Relaxed structures from a DFT study of the reaction HI* → H* + I* on Si-terminated tetragonal WSi2(112) precovered with 4.8 Cl per nm²

They can include metastable forms and reference structures, such as a clean host or a free molecule. Learned potentials proposed many of the starting structures, and made any amorphous part.

A slab (Cl6Si60W24), relaxed in rev-vdW-DF2 with the first 48 atoms held:
90
Lattice="12.8777 0 0 -3.2607 9.6582 0 0 0 25" pbc="T T F"
Si 3.079 3.092 6
Si 9.518 3.092 6
Si -0.154 6.311 6
Si 6.285 6.311 6
Si 3.051 9.531 6
Si 9.49 9.531 6
Si 5.51 2.3 6.67
Si 11.949 2.3 6.67
Si 2.276 5.519 6.67
Si 8.715 5.519 6.67
Si -0.957 8.739 6.67
Si 5.482 8.739 6.67
W 1.479 1.485 7.322
W 7.918 1.485 7.322
W 4.685 4.705 7.322
W 11.124 4.705 7.322
W 1.451 7.924 7.322
W 7.89 7.924 7.322
Si 3.887 0.671 7.973
Si 10.326 0.671 7.973
Si 0.654 3.89 7.973
Si 7.093 3.89 7.973
Si 3.86 7.109 7.973
Si 10.299 7.109 7.973
Si 3.085 3.098 8.643
Si 9.524 3.098 8.643
Si -0.148 6.317 8.643
Si 6.29 6.317 8.643
Si 3.057 9.537 8.643
Si 9.496 9.537 8.643
W 5.493 2.283 9.294
W 11.932 2.283 9.294
W 2.26 5.503 9.294
W 8.699 5.503 9.294
W -0.973 8.722 9.294
W 5.465 8.722 9.294
Si 1.462 1.468 9.946
Si 7.901 1.468 9.946
Si 4.668 4.688 9.946
Si 11.107 4.688 9.946
Si 1.435 7.907 9.946
Si 7.874 7.907 9.946
Si 3.893 0.676 10.616
Si 10.332 0.676 10.616
Si 0.66 3.896 10.616
Si 7.099 3.896 10.616
Si 3.866 7.115 10.616
Si 10.304 7.115 10.616
W 3.083 3.098 11.257
W 9.521 3.097 11.256
W -0.151 6.317 11.256
W 6.288 6.317 11.256
W 3.055 9.536 11.256
W 9.494 9.536 11.256
Si 5.509 2.302 11.877
Si 11.948 2.302 11.877
Si 2.276 5.521 11.877
Si 8.714 5.522 11.877
Si -0.957 8.741 11.877
Si 5.481 8.741 11.877
Si 1.452 1.461 12.795
Si 7.891 1.461 12.793
Si 4.658 4.68 12.795
Si 11.096 4.68 12.795
Si 1.425 7.9 12.796
Si 7.863 7.9 12.795
W 3.907 0.693 13.145
W 10.346 0.693 13.145
W 0.674 3.913 13.145
W 7.113 3.912 13.145
W 3.88 7.132 13.145
W 10.318 7.132 13.145
Si 3.042 3.056 13.872
Si 9.481 3.056 13.872
Si -0.191 6.276 13.871
Si 6.248 6.275 13.872
Si 3.015 9.495 13.872
Si 9.453 9.495 13.872
Si 5.561 2.349 14.492
Si 11.997 2.352 14.492
Si 2.323 5.573 14.492
Si 8.767 5.568 14.492
Si -0.905 8.788 14.492
Si 5.533 8.789 14.492
Cl 5.533 2.326 16.576
Cl 11.966 2.333 16.576
Cl 8.74 5.546 16.576
Cl 2.29 5.555 16.576
Cl -0.934 8.768 16.576
Cl 5.505 8.767 16.576
